DFT results

Crystal	System	Functional	Remark	Result
reaction HCOOH* → HCO* + OH* on Ir(111) precovered with 1.9 (MeCp) per nm²	lateral cell area: 1.61 nm²	harmonic transition-state theory on RPBE//rev-vdW-DF2	-	log10 of the reverse reaction rate per site in s⁻¹ at unit coverages and 300 °C 8.3
Co_Si substitutional defect at the Σ9 (221)/[11̄0] symmetric tilt GB in fluorite CoSi₂	2.36 at/nm² of solute	r2SCAN	a lower, rearranged form isn't counted; the functionals differ on the solute's moment	Co dopant magnetic moment 0.53 Bohr magnetons